Simulation summary

At the CHGNet 0.3.0+D3(BJ) (machine-learned potential) level, InS in C2/m, no. 12 (biaxial ε_∥ = +1%, (010) plane) (remark: doubtful: it relaxed to a cell whose proportions differ from the given one's by over 8%) shows a strain-induced change in total energy of 0.529 meV/atom and a half-trace of the in-plane stress tensor (compression negative) of 0.348 GPa.
At the CHGNet 0.3.0 (machine-learned potential) level, Ta2O5 in Pmmn (-1.5% biaxial strain in the (001) plane, other dimensions held) shows a strain-induced change in total energy of 9.996 meV/atom and a half-trace of the in-plane stress tensor (compression negative) of -7.423 GPa.
At the GFN1-xTB (tight binding) level, 2H-GaP ((0001) plane strained biaxially by -1.5%, remaining dimensions unchanged) shows a strain-induced change in total energy of 5.706 meV/atom and a half-trace of the in-plane stress tensor (compression negative) of -2.787 GPa.
According to SevenNet-l3i5 (machine-learned potential), Ag7Cu5Sn3Sb in Pmm2, no. 25 (+1.12% [001]/[010] shear strain) has a strain-induced change in total energy of 0.046 meV/atom and a shear stress component of 0.079 GPa.
According to PET-OMAD-S (machine-learned potential), Ni4B3 in Pnma (+1.6% biaxial strain in the (010) plane) has a strain-induced change in total energy of 3.598 meV/atom and a half-trace of the in-plane stress tensor (compression negative) of 4.227 GPa.
According to r2SCAN+D3(BJ), MoSnSi in P3212, no. 153 (biaxial ε_∥ = -3%, (0001) plane) has a strain-induced change in total energy of 33.30 meV/atom and a half-trace of the in-plane stress tensor (compression negative) of -11.82 GPa.
According to PET-OMat-S (machine-learned potential), MnFeCo2 in P4mm, no. 99 (-1% strain applied along the [100] axis) has a strain-induced change in total energy of 0.727 meV/atom and a σ (uniaxial, tension positive) of -2.602 GPa.
According to PBE, AuLi5Cl6 in R3, no. 146 (+2.4% strain applied along the [0001] axis) has a strain-induced change in total energy of 0.868 meV/atom and a σ (uniaxial, tension positive) of 0.626 GPa.
At the WC level, Cs2AgSbI6 in P4/mmm, no. 123 ((100) plane strained biaxially by +3.6%, remaining dimensions unchanged) (remark: doubtful) shows a strain-induced change in total energy of 13.68 meV/atom.
At the GFN1-xTB (tight binding) level, TaW6 in I4/mmm, no. 139 (biaxial ε_∥ = -1.5%, (001) plane) shows a strain-induced change in total energy of 11.24 meV/atom and a half-trace of the in-plane stress tensor (compression negative) of -7.043 GPa.
According to PET-MAD-S 1.6 (machine-learned potential), ordered InP0.8As0.2 in R3m, no. 160 (+4.5% [0001]/[1-100] shear strain) has a strain-induced change in total energy of 4.045 meV/atom and a shear stress component of 1.104 GPa.
According to rigid-ion Morse (force field), Si2GeO6 in C222, no. 21 (biaxial ε_∥ = -1.2%, (100) plane) has a strain-induced change in total energy of 2.568 meV/atom and a half-trace of the in-plane stress tensor (compression negative) of -2.287 GPa.